First-principles data

* Y3GaO6 in Cmc2_1, uniaxial strain ∥ [100]: +0.8%: DFT-HSE06 (remark: doubtful) hole mass (harmonic mean over directions) 1.792 m_e